Computed values

We ran r²SCAN on half-Heusler ZrPdGe and found that its net magnetic moment is 0.00 μB per atom. When AlMoReO8 [P-1] is calculated with r²SCAN, the net magnetic moment is 0.00 μB per atom. We ran vdW-DF-cx on La2SbI2 [P-3m1] and found that its net magnetic moment is 0.00 μB per atom. We ran r²SCAN on LiCl·H2O [Pmma] and found that its net magnetic moment is 0.00 μB per atom. We ran r2SCAN+rVV10 on AcPtSn [P63/mmc] and found that its net magnetic moment is 0.11 μB per atom. We ran r²SCAN on BaZr(BO3)2 [R-3] and found that its net magnetic moment is 0.00 μB per atom. When BaAuAs [P63/mmc] is calculated with r2SCAN+rVV10, the net magnetic moment is 0.00 μB per atom. When Rb3B2C6 [R-3m] is calculated with r2SCAN+rVV10, the net magnetic moment is 0.00 μB per atom. We ran r²SCAN on CaIF [P4/nmm] and found that its net magnetic moment is 0.00 μB per atom. We ran vdW-DF3-opt2 on BiICl2 [C2] and found that its net magnetic moment is 0.00 μB per atom. We ran r2SCAN+rVV10 on Tl3NbS4 [I-43m] and found that its net magnetic moment is 0.00 μB per atom. When CoS2 (Pa-3) is measured, the saturation moment per atom is 0.31 μB. We ran GGA-PBE on 1T-CoS2 and found that its net magnetic moment is 0.00 μB per atom.